* RhPdAs (F-43m, no. 216): r2SCAN meta-GGA L* (CIELAB colour) 73, CIE a* 9, b* 9, CIE 1976 a,b chroma 13
* Y2BiNpO8 (Cmmm, no. 65): r2SCAN meta-GGA electron effective mass along [100] 0.38 mₑ, electron effective mass along b 15 mₑ, electron mass parallel to the c-axis 27 mₑ
* CrPd2Cu2 (C2/m, no. 12): r2SCAN meta-GGA Cr 3d orbital occupancy per atom 4.9, centre of gravity of the occupied Cr 3d states with respect to the Fermi energy -1.84 eV, Pd 4d orbital occupancy per atom 9.4, centre of gravity of the occupied Pd 4d states with respect to the Fermi energy -3.11 eV, Cu 3d orbital occupancy per atom 9.8, centre of gravity of the occupied Cu 3d states with respect to the Fermi energy -2.61 eV
* Sc4IrZn (F-43m, no. 216): r2SCAN meta-GGA volume per atom 20 Å³ per atom
* K2LiCuH4 (Fddd): r2SCAN meta-GGA electron effective mass along [100] 0.34 mₑ, electron effective mass along b 0.61 mₑ, electron mass parallel to the c-axis 0.65 mₑ
* La2Y3S4 (C2/m, no. 12): r2SCAN meta-GGA hyperbolic bandwidth 0.00 eV, mean imaginary dielectric constant ε₂ due to interband transitions at wavelengths of 800 to 2500 nm 28
* Zr4SiC2 (Cmcm, no. 63): r2SCAN meta-GGA average QTAIM atomic volume of Zr 14.3 Å^3, average QTAIM atomic volume of Si 25.2 Å^3, average QTAIM atomic volume of C 15.3 Å^3
* C8H15F6N2P (P2_1/m, no. 11): r2SCAN + SOC spin splitting ΔEVB 0.00 meV, valence-band spin-splitting coefficient α 0.00 eV Å, spin splitting of the conduction band 0.00 meV, spin-splitting strength α in the conduction band 0.00 eV Å
* CdMnH2Cl8 (C2/m): r2SCAN+U+rVV10 formation energy from the elements -0.9 eV per atom
* wurtzite beryllia: r2SCAN meta-GGA electron effective mass mn* (density of states) 0.59 mₑ, conduction band effective density of states Nc at 300 K 1.1e+19 per cm³, energy of the next conduction band above the lowest one 4.05 eV, hole eff. mass 1.8 mₑ, hole DOS effective mass 2.5 mₑ, hole effective density of states (Nv) at 300 K 9.8e+19 per cm³
* VFe2Rh3 (Cmmm, no. 65): r2SCAN meta-GGA mean net atomic charge of V from Bader analysis 1.19 e, mean net atomic charge of Fe from Bader analysis 0.58 e, mean net atomic charge of Rh from Bader analysis -0.79 e
* FrKMnCl4 (P2_1/m, no. 11): r2SCAN+U+rVV10 shifted to the HSE06 gap refractive index extrapolated to infinite wavelength 1.66, electronic contribution to the dielectric constant 2.77, refractive index n (λ = 589 nm) 1.69, Δn (long-wavelength limit) 0.015, refractive-index anisotropy at 589 nm 0.016, Abbe number Vd 44
* Ta5Au (Cmmm, no. 65): r2SCAN meta-GGA volume per atom 18 Å³ per atom
* Mg3Pd2Ag3 (P-62m, no. 189): r2SCAN meta-GGA L* (CIELAB colour) 88, CIE a* 6, b* 13, CIE 1976 a,b chroma 14
* ScHf3Ni12 (P4/mmm, no. 123): r2SCAN meta-GGA ρ × λ (worst axis) 38.3 ×10⁻¹⁶ Ω m²
* Sc5Ni (C2/m): r2SCAN meta-GGA ρ × λ (worst axis) 27.6 ×10⁻¹⁶ Ω m², spin polarization P of the electric current -4 %
* Rb2YZn3F12 (R-3m, no. 166): r2SCAN meta-GGA electric field gradient Vzz at Zn -3.90 ×10²¹ V/m², quadrupole asymmetry parameter for zinc 0.37, absolute value of the nuclear quadrupole coupling constant of zinc 11.5 MHz, maximum zinc nuclear quadrupole resonance (NQR) frequency 3.36 MHz
* Hf2VNi (P4/mmm, no. 123): r2SCAN meta-GGA NN Hf–Ni separation 2.77 angstrom, NN Hf–V separation 2.86 angstrom
* SrEuBr4 (P2/m): r2SCAN+rVV10 hole DOS effective mass 21 mₑ, hole effective density of states (Nv) at 300 K 2.5e+21 per cm³, splitting between the top valence band and the next same-spin band 0.00 eV
* Fe4Au (I4/m, no. 87): r2SCAN meta-GGA density of electronic states at εF 0.61 per eV per atom
* Cs4Ru2OCl10 (Pbca, no. 61): r2SCAN+rVV10 energy offset between the first and second valence bands 0.00 eV
* Sr2Ir2Cu (Immm, no. 71), 193Ir Mössbauer spectrum: r2SCAN meta-GGA chemical isomer shift of Ir relative to iridium metal 2.05 mm/s
* La4Ag2N (I4/mmm, no. 139): r2SCAN meta-GGA mean net atomic charge of La from Bader analysis 1.30 e, mean net atomic charge of Ag from Bader analysis -1.69 e, mean net atomic charge of N from Bader analysis -1.83 e
* La6Bi2AsSe3 (C2/m, no. 12): r2SCAN+rVV10 La 5d PDOS at EF (states/eV/La atom) 0.59, La 4f PDOS at EF (states/eV/La atom) 0.11, Bi 6s PDOS at EF (states/eV/Bi atom) 0.002, Bi 6p PDOS at EF (states/eV/Bi atom) 0.10, As 4s PDOS at EF (states/eV/As atom) 0.001, As 4p PDOS at EF (states/eV/As atom) 0.057
* NaCrSnF6 (P-31c, no. 163): r2SCAN+U Cr atomic magnetic moment μ(Cr) 2.42 Bohr magnetons
* Na4Sc3AsS8 (R-3m, no. 166): r2SCAN meta-GGA formation energy from the elements -1.7 eV per atom
* In4GaBi (P4/mmm, no. 123): r2SCAN meta-GGA hyperbolic bandwidth 0.00 eV, mean imaginary dielectric constant ε₂ due to interband transitions at wavelengths of 800 to 2500 nm 77
* SrCoO2Br (Cmcm, no. 63): r2SCAN+U CBM effective mass 1.70 mₑ
* Fr2CoSe2 (Ibam, no. 72): r2SCAN+rVV10 electric field gradient Vzz at Fr -11.7 ×10²¹ V/m², quadrupole asymmetry parameter for francium 0.34, electric field gradient Vzz at Co -2.29 ×10²¹ V/m², quadrupole asymmetry parameter for cobalt 0.53, absolute value of the nuclear quadrupole coupling constant of cobalt 23.3 MHz, maximum cobalt nuclear quadrupole resonance (NQR) frequency 4.84 MHz
* Ge12Si17P3 (P1, no. 1): r2SCAN meta-GGA density of electronic states at εF 0.18 per eV per atom
* Au3Sb2Te2 (P-1, no. 2): r2SCAN+rVV10 D(EF) with spin-orbit interaction 0.29 per eV per atom
* Ba2SmMoO6 (P-1, no. 2): r2SCAN+U shifted to the HSE06 gap refractive index extrapolated to infinite wavelength 2.20, electronic contribution to the dielectric constant 4.85, refractive index n (λ = 589 nm) 2.28, Δn (long-wavelength limit) 0.055, refractive-index anisotropy at 589 nm 0.052, photon energy hν at the 1 per micron onset of direct absorption 3.07 eV